Q: What does r2SCAN give for SrAg2Sn2 in I4/mmm?
A: The maximum ρλ over the transport axes is 19.3 ×10⁻¹⁶ Ω m².

Q: What does r2SCAN+rVV10 give for BaAg5S4 in P-1?
A: The rigidity modulus is 10.8 GPa, the tensile modulus is 28.9 GPa, the lateral contraction ratio ν is 0.34, the density is 5.37 g/cm3, the bulk modulus is 22.7 GPa and the universal anisotropic index is 4.3.

Task: estimate the r2SCAN result for Ta6FeRu in I4/mmm.
Answer: largest local spin moment inside an integration sphere 1.91 Bohr magnetons

Q: What does r2SCAN give for Nb2FeSi2 in Immm?
A: The net magnetic moment μ is 0.37 μB/atom.

Task: estimate the r2SCAN+rVV10 result for ZrP2Se6 in R3.
Answer: conduction-band density-of-states effective mass 5.0 m₀, conduction band effective density of states Nc at 300 K 2.8e+20 per cm³, spacing of the two lowest CBs 0.29 eV, hole effective mass mh* 1.7 m₀, valence-band density-of-states effective mass 5.4 m₀ and Nv at 300 K 3.1e+20 per cm³

Q: What does HSE06 give for Zn2MnSiO6 in P21?
A: The calculated Eg (direct) is 2.63 eV.

Task: estimate the r2SCAN result for Nb3RhC in Cmcm.
Answer: Nb 4d partial density of states at the Fermi level per eV per Nb atom 0.89, Rh 4d partial density of states at the Fermi level per eV per Rh atom 0.69 and C 2p partial density of states at the Fermi level per eV per C atom 0.081

Q: What does r2SCAN give for Li3Ce2YSe6 in C2/m?
A: The average volume of lithium atoms by Bader partitioning is 4.2 Å³, the average volume of cerium atoms by Bader partitioning is 20.9 Å³, the average volume of yttrium atoms by Bader partitioning is 15.2 Å³ and the average volume of selenium atoms by Bader partitioning is 37.9 Å³.

Q: What does r2SCAN give for Co3Al in P4/mmm?
A: The spontaneous magnetization is 1.24 T and the P(EF) is -34 %.

Q: What does r2SCAN give for Ba6IrPdAg2 in R3?
A: The Ba 5d partial density of states at the Fermi level per eV per Ba atom is 0.74, the Ir 5d partial density of states at the Fermi level per eV per Ir atom is 0.17, the Pd 4d partial density of states at the Fermi level per eV per Pd atom is 0.060 and the Ag 4d partial density of states at the Fermi level per eV per Ag atom is 0.018.

Task: estimate the r2SCAN result for SrCa12Mg6 in R-3.
Answer: volume per atom 36.6 Å³ per atom

Task: estimate the r2SCAN result for PdSnSe2 in Pmn2_1.
Answer: electric field gradient Vzz at Sn 7.44 ×10²¹ V/m² and Sn-site field-gradient asymmetry parameter 0.18

Q: What does r2SCAN give for Ba3Pd2In3 in Cmcm?
A: The Fermi-level density of states is 0.68 per eV per atom.

Q: What does r2SCAN give for RbAcGeO4 in P2_1/m?
A: The effective mass of electrons is 0.43 m₀.

Q: What does r2SCAN give for the 99Ru Mössbauer effect in La3RuGe2 in Pnma?
A: The ruthenium isomer shift referenced to metallic ruthenium is -0.21 mm/s, the quadrupole coupling eQV_zz at the Ru site is 1.35 mm/s, the electric field gradient Vzz at Ru is 17.4 ×10²¹ V/m² and the Ru-site field-gradient asymmetry parameter is 0.29.

Task: estimate the r2SCAN+rVV10 result for Nb3SeBr3Cl4 in P3m1.
Answer: nearest-neighbour Nb–Cl distance 2.42 angstrom, nearest-neighbour Nb–Se distance 2.51 angstrom and nearest-neighbour Nb–Br distance 2.67 angstrom